Computed values

Within r2SCAN+rVV10//rev-vdW-DF2, the reaction Hf(HN(CH3)2)N* → HfN* + HN(CH3)2* on Hf/N-terminated HfN(100) (remark: this method puts whole depositions too far uphill; the program warned about an electronic state) is found to have a ΔE_rxn (species adsorbed separately) of 0.10 eV.